formula  space group  case  functional  remark  result
GeSiO4  F-43m  -  AM05  -  calculated direct band gap 3.809 eV
Hf2TiSnS8  -  sheet  GGA-PBE  -  m_e* 0.36 m0
V2N  P-3m1  -  LDA  -  volume 10.1 Å³ per atom
monoclinic Ga8ZnNa  C2/m, No. 12  -  GGA-PBEsol  -  E_form -0.02 eV per atom
monoclinic ordered Sc0.75In0.25N  C2/c, No. 15  -  GGA-PBEsol  -  E_rel (reference: C2/m ordering, 42% unlike pairs) -0.424 meV per atom
trigonal ordered Si0.5Ge0.25Sn0.25  P3m1, No. 156  under uniaxial strain of +1.6% in the [11-20] direction, other dimensions fixed  GGA-PBEsol  -  ⟨d_NN⟩ 2.437 Å; minimum first-shell coordination distance d_min of Ge 2.470 Å; maximum first-shell Ge–neighbour separation r_max 2.654 Å
SnBeSSe  P-6m2  at 4 GPa  HSE06@PBE  -  calculated direct band gap 1.237 eV
monoclinic ordered Cd0.125Hg0.25Zn0.625Se  Pm, No. 6  -  GGA-PBE  doubtful: it includes the strain energy of another functional's geometry  E_form -0.48 eV per atom
hafnium dioxide (HfO2)  -  isolated sheet, both in-plane lattice constants changed by +1.2%  HSEsol  -  calculated direct band gap 6.653 eV
orthorhombic NbHf2TiO8  Cmmm, No. 65  (001) in-plane biaxial strain of +0.8%  GGA-PBEsol  -  maximum local spin moment 0.435 μ_B; E_strain 1.496 meV per atom; average in-plane stress (σ_xx + σ_yy)/2 (tensile > 0) 2.886 GPa
cubic Au3Eu3Sb4  I-43d, No. 220  -  PBE+U  -  volume 27.5 Å³ per atom
orthorhombic ordered Hf0.25Zr0.25Ti0.5S2  Cmm2, No. 35  (001) in-plane biaxial strain of +2%  GGA-PBE  -  maximum first-shell S–neighbour separation r_max 2.649 Å; perpendicular strain ε_⊥ along the (001) normal -1.447 %